Computed values

bare Mo(110) surface, band of the rock of CH2 bonded to two Mo and N (mixed with the twist of CH2 bonded to two Mo and N; one mode per cell) at the reacting site after the step NMe2* → MeN=CH2* + H* (earlier: NMe2 is adsorbed alone), slab model with a cell area of 1.1 nm²; r2SCAN+rVV10 (remark: not checked against measurements; the product may have lower forms); IIR per cell (E ⊥ surface): 1.1 km/mol
amorphous SiO2 surface model (OH coverage = 4.1 nm⁻²), band of the symmetric Si-C stretch of CH3 bonded to Si (mixed with the motion of the slab's own bonds; symmetric Si-O stretch of O bonded to two Si; one mode per cell) at the reacting site after the step O-H* + SiMe3(NMe2) → O-SiMe2(NMe2)* + CH4, slab model with a cell area of 1.5 nm²; rev-vdW-DF2 (remark: not checked against measurements; one small patch, and a learned potential made the glass; the product may have lower forms; less sure, as it couples to atoms that were held); IIR per cell (E ⊥ surface): 10 km/mol